Calculated properties

* orthorhombic Al$_{3}$Ni$_{3}$Fe$_{2}$ in #38: LDA (remark: doubtful: the cell and its end members may not have kept one structure) energy of mixing from Fe5Al3 and Ni5Al3 in the Cmmm structure 28.42 meV/atom